Task: estimate the SCAN+rVV10 result for CsKNa₁₀As₄ (C2/m, #12) (remark: doubtful: it includes the strain energy of another functional's geometry).
Answer: energy of mixing from CsNa5As2 and KNa5As2 in the Immm structure 3.140 meV/atom